crystal  space group  system  functional  remark  result
lead zirconium titanium oxide (Pb2ZrTiO6)  P4/mmm  relaxed from P4/mmm  rSCAN  -  hole effective mass mh* harmonically averaged over directions 0.471 mₑ
GeBiSbS4  R3m  -  LDA  doubtful  hole effective mass mh* harmonically averaged over directions 0.246 mₑ
ordered Sn0.5Ge0.5Se  Pmc2_1  uniaxially strained by -1% along [100]  LDA  -  hole effective mass mh* harmonically averaged over directions 0.319 mₑ
LiNO3  R3m  -  r2SCAN+D3(BJ)  -  hole effective mass mh* harmonically averaged over directions 1.959 mₑ
ScAlSi2O7  C2  -  GLLB-SC  doubtful  hole effective mass mh* harmonically averaged over directions 2.847 mₑ
ordered Cd0.2Zn0.8S  R3m  (10-10) plane strained biaxially by -1.2%  PBEsol  -  hole effective mass mh* harmonically averaged over directions 0.510 mₑ; strain-induced change in total energy 2.532 meV/atom; average in-plane stress (tensile positive) -1.531 GPa
PbMgSSe  P-6m2  -  MS2  -  hole effective mass mh* harmonically averaged over directions 0.560 mₑ
tungsten chromium oxide (WCrO6)  Cmm2  [010], [001] shear strain component = +3.6%  PBEsol  doubtful  hole effective mass mh* harmonically averaged over directions 1.787 mₑ
chalcopyrite NaPN2  I-42d  (001) plane strained biaxially by -1.6%  GLLB-SC  doubtful  hole effective mass mh* harmonically averaged over directions 2.572 mₑ
scandium indium gallium oxide (Sc2InGaO6)  P-3m1  (0001) plane strained biaxially by +0.8%  PW91  -  hole effective mass mh* harmonically averaged over directions 0.668 mₑ
HgNBr  P2_1/c  at 4 GPa  GLLB-SC  -  hole effective mass mh* harmonically averaged over directions 0.461 mₑ
barium hafnium titanium oxide (Ba3HfTi2O9)  Pmm2  (001) plane strained biaxially by +0.8%  WC  doubtful  hole effective mass mh* harmonically averaged over directions 1.216 mₑ
Ba2SnTiO6  P4mm  +4.5% shear strain between [001] and [100]  PBEsol  doubtful  hole effective mass mh* harmonically averaged over directions 1.120 mₑ
Mo2SSe2Te  Cm  uniaxially strained by -1.2% along [001]  PBE+D3(BJ)  -  hole effective mass mh* harmonically averaged over directions 1.136 mₑ; strain-induced change in total energy 1.683 meV/atom; uniaxial stress (tension positive) -2.141 GPa
scandium gallium aluminum oxide (Sc2GaAlO6)  P-6m2  at 12 GPa  GLLB-SC  -  hole effective mass mh* harmonically averaged over directions 1.453 mₑ
CdHgBeTe3  P3m1  +1.5% uniaxial strain along [1-100], other dimensions held  PBE  -  hole effective mass mh* harmonically averaged over directions 0.120 mₑ; strain-induced change in total energy 1.178 meV/atom; uniaxial stress (tension positive) 0.858 GPa
Ge2SnN4  Pm  -  PBE  doubtful  hole effective mass mh* harmonically averaged over directions 1.902 mₑ
ordered Zr0.75Ti0.25O2  Amm2  at 12 GPa  PBEsol  doubtful  hole effective mass mh* harmonically averaged over directions 1.762 mₑ
B2PN  P-4m2  (001) plane strained biaxially by -1.6%  PBEsol  doubtful: the gap is so narrow that the bands may be inverted  hole effective mass mh* harmonically averaged over directions 0.223 mₑ
ordered Hf0.5Ti0.5O2  Pc  uniaxially strained by -1.5% along [001]  PBEsol  doubtful  hole effective mass mh* harmonically averaged over directions 1.947 mₑ
θ-Al2O3  C2/m  +1.6% biaxial strain in the (001) plane, other dimensions held  SCAN  -  hole effective mass mh* harmonically averaged over directions 4.275 mₑ
ordered AlP0.5As0.5  P3m1  (11-20) plane strained biaxially by -1.5%  PBEsol  -  hole effective mass mh* harmonically averaged over directions 0.359 mₑ; strain-induced change in total energy 4.825 meV/atom; average in-plane stress (tensile positive) -2.332 GPa
HfGePbO6  P2  -  PBE  doubtful  hole effective mass mh* harmonically averaged over directions 4.125 mₑ
mercury bromide (HgBr)  I4/mmm  under uniaxial strain of +1.6% in the [100] direction, other dimensions fixed  optB88-vdW  doubtful  hole effective mass mh* harmonically averaged over directions 0.713 mₑ
CSi2O6  C222  -  LDA+U  doubtful  hole effective mass mh* harmonically averaged over directions 2.215 mₑ
ordered In1.5Ga0.5O3  R3  [0001], [11-20] shear strain component = +1.12%  PBE+D3(BJ)  doubtful  hole effective mass mh* harmonically averaged over directions 1.743 mₑ
ordered GaSe0.625S0.375  P3m1  -  LDA  -  hole effective mass mh* harmonically averaged over directions 0.226 mₑ
lead zirconium titanium oxide (Pb3ZrTi2O9)  Pmm2  (010) plane strained biaxially by +2%  r²SCAN  -  hole effective mass mh* harmonically averaged over directions 0.555 mₑ; strain-induced change in total energy 4.962 meV/atom; average in-plane stress (tensile positive) 3.051 GPa
cadmium lead telluride (CdPb2Te3)  C2  -  PBEsol  -  hole effective mass mh* harmonically averaged over directions 0.265 mₑ
GaAlSb2  P-4m2  -  optB88-vdW  -  hole effective mass mh* harmonically averaged over directions 0.060 mₑ; arithmetic mean of the Voigt and Reuss shear moduli 29.18 GPa; Young's modulus (Voigt–Reuss–Hill average) 72.36 GPa; C11 90.15 GPa; C12 16.63 GPa
potassium yttrium copper sulfide (KY2CuS4)  Cmcm  -  PBE  doubtful: the differences between the cells may be largely numerical noise or rounding  hole effective mass mh* harmonically averaged over directions 0.638 mₑ
magnesium zinc oxide (MgZn5O6)  P31m  (0001) plane strained biaxially by -2.25%  PBE  -  hole effective mass mh* harmonically averaged over directions 0.596 mₑ; strain-induced change in total energy 8.552 meV/atom; average in-plane stress (tensile positive) -4.875 GPa